Simulation summary

Q: What does PBEsol on r2SCAN+rVV10 geometries give for a short-circuited Mo(110)/wurtzite Al0.67Sc0.33N(0001)/Mo(110) capacitor (8 cation planes thick, ordered alloy with zigzag chains of the rarer cation, bcc Mo strained to fit the film, single domain, with 1/3 F added for each outermost cation at its top interface, polarized toward the top interface) (remark: not checked against measurements; includes any change in the interface's reconstruction)?
A: The energy change from the stoichiometric interface (relative to F2 at 0 K, uncorrected) is -3.52 eV per F added.